binary-encounter-Bethe (BEB) theory on G0W0 levels//ωB97X-D3(BJ) predicts that gaseous Mo(PhEt)(CO)2 (name: dicarbonyl(ethylbenzene)molybdenum) (remark: not checked against measurements) has a total cross section for ionization by electron impact at 50 eV of 31.8 Å², a total cross section for ionization by electron impact at 70 eV of 33.5 Å², a total cross section for ionization by electron impact at 100 eV of 32.6 Å², a total cross section for ionization by electron impact at 200 eV of 25.9 Å², a total cross section for ionization by electron impact at 500 eV of 15.3 Å² and a total cross section for ionization by electron impact at 1000 eV of 9.29 Å².

PBE0-D3(BJ)/SMD//B3LYP-D4 predicts that the H3PO4-assisted hydrolysis of the Si–H bond in SiF3-H in aqueous solution (3 further explicit waters, etchant at 1 mol/L, associative path) (remark: this method missed its lab check) has a Gibbs free energy of the reactant complex relative to the separated reactants at 25 °C of 30.1 kJ/mol, a ΔG‡(TS1) vs. separated reactants (Si–O formation + H transfer, 25 °C) of 59.4 kJ/mol, a ΔG(separated reactants → intermediate adduct) at 25 °C of 9.3 kJ/mol, a free energy of the second transition state (Si–H bond breaking and hydrogen transfer) with respect to the isolated reactants at 25 °C of 63.9 kJ/mol and a Gibbs free energy of the product complex relative to the separated reactants at 25 °C of -56.4 kJ/mol.

r2SCAN gives an O vacancy with added S near the interface of amorphous HfO2 on amorphous In2O3 (2.4 Å into the amorphous In2O3 from interface 1) (remark: one site in one model; one charge is only metastable; includes a wider rearrangement of the stack; the same calculation in HSE06 missed its lab check) a (+4/+3) charge transition level above the VBM of amorphous In2O3 of 2.31 eV.

RPBE on rescaled r²SCAN geometries gives an isolated 2.23 nm thick (0001) slab of Re in P6_3/mmc (10 atomic layers) (remark: not checked against measurements) an energy ΔE above the bulk crystalline phase (T = 0 K) of 0.202 eV per atom and an excess energy per unit nominal surface area at 0 K of 2.42 J/m².

r²SCAN+rVV10 with PBEsol's Born charges and ε∞ gives rock-salt MgO with 2 Nb and 6 Li on Mg sites in a 16-formula-unit supercell (lowest arrangement found, stress-free, space group Fmmm, pseudocubic axes a ≤ b ≤ c, single domain at 0 K and fixed strain) (remark: not checked against measurements; r2SCAN+rVV10 misses the rise in permittivity seen in real (Be,Mg)O films) a dielectric constant along c between fields of ±1 MV/cm of 15.3, an electric-field-induced polarisation in the c direction at 1 MV/cm of 1.26 μC/cm² and an ESD at 1 MV/cm along c of 0.64 J/cm³.

HSE06 on r²SCAN geometries gives an In atom (neighbours O at 2.05, 2.10, 2.21, 2.25 and 2.26 Å; nearest metal Ga at 3.01 Å; 4.67 Å from the defect) at an O vacancy holding one H (charge 0; as H on metal; the missing O was bonded to 1 In and 3 Zn; nearest metals Zn at 1.9 Å, Zn at 2.1 Å, Zn at 2.3 Å, In at 2.5 Å and Ga at 3.7 Å) in melt-quenched amorphous InGaZnO4 (quench rate 270 K/ps) (remark: not checked against measurements; a learned potential made the glass; the structure isn't a minimum in HSE06; this method's Ga and In couplings were 30 to 70% too small in two measured radicals; the isotropic part lacks core polarization; this form is never the stable one in HSE06) an isotropic hyperfine parameter a for In-115 of 265 MHz, a ¹¹⁵In A-tensor principal value (smallest by absolute value) of 251 MHz, a ¹¹⁵In HFCC (intermediate-magnitude principal component) of 254 MHz and a ¹¹⁵In hyperfine interaction along the principal axis of strongest coupling of 290 MHz.

binary-encounter-Bethe (BEB) theory on G0W0 levels//ωB97X-D3(BJ) gives gaseous InH3(OMe2) (name: (dimethyl ether)trihydridoindium) (remark: this method missed its lab check) a maximum total ionisation cross section by electron impact of 13.5 Å².

DD-r²SCAN predicts that the complex formed by substitutional gold and substitutional gallium (Au_Si–Ga_Si) in diamond cubic Si in Fd-3m (net spin 1 μB at charge +1 and 2 μB at charge 0) (remark: the spin is unsure; such values missed their lab check) has a spectral width of the emission at T = 0 K (e⁻ capture, initial q = +1) of 0.09 eV and a luminescence band width at 0 K for capture of a hole by the defect with charge 0 of 0.06 eV.